Calculated properties

La6Bi8O21 in C2/m by hybrid DFT (HSE06) → average volume per atom 18.8 Å3/atom
KFe2Ni in Cmcm by DFT (r2SCAN) → average volume per atom 24.4 Å3/atom
Zr3Be4Si2 in P-3m1 by DFT (r2SCAN) → average volume per atom 14.2 Å3/atom
BaCa2Os4Si4 in I4mm by DFT (r2SCAN) → average volume per atom 20.9 Å3/atom
Cs8BaTi2O9 in P-1 by DFT (r2SCAN) → average volume per atom 25.3 Å3/atom
ordered Ta7Te3.5Se9.5 in P1 by DFT (r2SCAN) → average volume per atom 23.2 Å3/atom
PdSbP in P213 by DFT (r2SCAN) → average volume per atom 19.3 Å3/atom
BeGaB3O7 in C2221 by hybrid DFT (HSE06) → average volume per atom 7.6 Å3/atom